Computed values

Task: estimate the r2SCAN+U, at the ground state's structure result for orthorhombic Rb$_{5}$Gd$_{2}$Sc$_{3}$O$_{10}$ (space group Cmcm).
Answer: estimated depth of the Ce³⁺ 5d level below the conduction band edge 0.29 eV

Q: What does r²SCAN give for the (001) facet of tetragonal Ba$_{2}$SrLa$_{2}$Al$_{2}$O$_{9}$ (space group I4/mmm)?
A: The surface energy γ is 0.2 J m⁻².

Task: estimate the r²SCAN result for triclinic Os$_{2}$SbP$_{7}$ (space group P1).
Answer: r2SCAN electronic dielectric constant 19.29

Task: estimate the r²SCAN result for the (11-20) surface of TlBa2TaO6 (space group R-3).
Answer: ionization potential (IP) 6.0 eV

Q: What does r²SCAN give for triclinic Sc$_{4}$Zr$_{5}$C$_{8}$ (space group P$\bar{1}$)?
A: The G is 121 GPa and the Young's modulus is 289 GPa.

Q: What does G0W0@r2SCAN give for CdCl2 (space group P42/mnm)?
A: The quasi-particle gap from single-shot GW is 4.89 eV.
When CdCl2 (phase not stated) is measured, the band gap is 6.7 eV (35 K, approximate, onset of interband transition above exciton peak, reflectance).

Q: What does r²SCAN give for orthorhombic TaW$_{3}$Ir$_{4}$ (space group Pmm2) (slab: large) (remark: −1.33 eV on another face)?
A: The NH$_{3}$ adsorption energy using the regularized-restored SCAN (r²SCAN) functional is -1.00 eV.

Q: What does HSE give for triclinic AlIrI$_{2}$Br$_{4}$ (space group P$\bar{1}$)?
A: The calculated bandgap energy is 2.7 eV.

Q: What does HSE06+TS (on r2SCAN+rVV10's structures) give for monoclinic MgSnO$_{2}$(OH)$_{2}$ (space group C2/m) (scheme: MBD-FI, parts: layers)?
A: The E$_{exf}$ (HSE06+TS) is 80.5 meV Å⁻².

Task: estimate the r2SCAN+D4 result for monoclinic TeO$_{2}$F$_{2}$ (space group P2$_{1}$/c).
Answer: mass density 5.24 g/cm3

Q: What does r2SCAN+rVV10 give for triclinic Ba$_{4}$AlSe$_{5}$ (space group P$\bar{1}$)?
A: The average volume per atom is 35 Å³ per atom.

Q: What does r2SCAN+rVV10 give for the point defect V$_{Se}$[0] in rhombohedral Sc$_{2}$GeSe$_{4}$ (space group R$\bar{3}$m)?
A: The vacancy-induced change in total magnetic moment is 0.00 Bohr magnetons.

Q: What does r2SCAN+rVV10 give for the (11-24) surface of NiAs-type BaO (space group P63/mmc)?
A: The ionization potential (IP) is 3.2 eV.
Experimentally, BaO (Fm-3m) has an ionisation energy of 5 eV (photoemission threshold).

Q: What does r2SCAN+rVV10 give for tetragonal Co$_{2}$InSe$_{2}$ (space group I4/mmm)?
A: The K$_{0}$ is 47 GPa.

Q: What does r²SCAN give for the point defect V$_{Co}$[0] in tetragonal Mn$_{3}$Co$_{4}$Al (space group I4/mmm)?
A: The vacancy-induced change in total magnetic moment is 3.3 Bohr magnetons.

Q: What does HSE give for Li2LaAlO4 (space group P3121)?
A: The calculated direct band gap is 5.58 eV and the energy relative to competing phases is 38 meV atom⁻¹.